- RhNiSi4 (11-20) (#166), film thickness 7.8 Å: hybrid DFT (HSE06) WF 5.06 eV
- VW2Ge3Si3 (1 1 0) (#107), film thickness 4.6 Å: DFT (r2SCAN) WF 4.54 eV
- Hf2Nb3TiC6 (1 0 0) (#12), film thickness 9.5 Å: r2SCAN+SOC WF 3.56 eV
- Hf2MnRh, (110) thin film, thickness of about 9 Å, with substitution of the outermost Mn by Cu: DFT-PBEsol WF 4.08 eV
- Sc6Ge2PTe3 (0 1 0) (#12), film thickness 5.9 Å: hybrid DFT (HSE06) WF 4.05 eV
- Fe5PtPdNi3 (0 1 0) (#38), film thickness 7.2 Å: hybrid DFT (HSE06) WF 4.31 eV
- Mn2Fe4Ni (0001) (#166), film thickness 13.9 Å: DFT-PBEsol WF 5.43 eV
- PtSSe, As at the Se position (site 2 of 3) in a sheet, 1 out of 9: DFT (r2SCAN) (remark: doubtful) WF 5.64 eV
- CaMg6Zn6 (10-11) (#191), film thickness 8.4 Å: DFT-PBEsol WF 3.83 eV
- AuCoS2 (10-10) (#166), film thickness 5.7 Å: hybrid DFT (HSE06) (remark: doubtful) WF 5.10 eV
- MgGa2 (I4/mmm), (110) surface, 10.7 Å film: DFT-PBEsol WF 3.81 eV
- ZrTaSi (I4/mmm), (001) surface, 14.6 Å film: DFT (r2SCAN) WF 3.06 eV
- ZrNiBi (Cmcm), sheet, 1 layer: DFT (LDA) WF 4.47 eV
- Sr2PtIn6 (10-10) (#164), film thickness 11.4 Å: DFT (r2SCAN) WF 3.12 eV
- Ce2Pd2In (P4/mbm), (100) surface, 7.7 Å film: DFT-PBEsol WF 2.97 eV
- CoPdP (1 0 0) (#129), film thickness 5.3 Å: optB88-vdW WF 4.86 eV
- cobalt distannide (1 0 1) (#140), film thickness 10.2 Å: vdW-DF-C09 WF 4.23 eV
- AuCu (1 1 0) (#221), film thickness 6.5 Å: DFT (r2SCAN) WF 4.95 eV
- BaAg4Sb2 (1 0 0) (#136), film thickness 4.2 Å: hybrid DFT (HSE06) WF 3.97 eV
- NiCu4Al2 (0 1 0) (#8), film thickness 8.9 Å: HSEsol WF 4.57 eV
- WPd3, (100) film, about 9 Å thick ({0001} on the underlying hexagonal axes), with Pt for the outermost Pd: hybrid DFT (HSE06) WF 5.38 eV
- YFe2GeP (1 0 0) (#107), film thickness 3.9 Å: SOGGA WF 4.11 eV
- SrPt2Zn4 (P42/mnm), (100) surface, 11.5 Å film: DFT-PBEsol WF 4.10 eV
- BaRuIrAs2, (100) film, about 8 Å thick, with Cu for the outermost Ru: HSEsol WF 3.62 eV
- NaIrS2 (11-20) (#164), film thickness 3.6 Å: hybrid DFT (HSE06) (remark: doubtful) WF 4.79 eV
- NbRh, (101) thin film, thickness of about 11 Å, with substitution of the outermost Nb by Ta: HSEsol WF 4.63 eV
- BaZnAl3, (100) thin film, thickness of about 13 Å, with substitution of the outermost Zn by Mg: DFT (r2SCAN) WF 3.56 eV
- LaPdAuGe2, (100) thin film, roughly 9 angstroms thick, using the ordered phase's crystallographic axes: DFT (r2SCAN) WF 4.15 eV
- HfPt3Pd4 (0 1 0) (#71), film thickness 9.9 Å: BEEF-vdW WF 5.08 eV
- ScZrInGa (1 1 0) (#99), film thickness 8.7 Å: hybrid DFT (HSE06) WF 3.79 eV
- half-Heusler HfPtPb (1 1 0), film thickness 11.3 Å: vdW-DF-C09 WF 4.10 eV
- Pt4CuGa (C2/m), (100) surface, 22.0 Å film: DFT (r2SCAN) WF 5.58 eV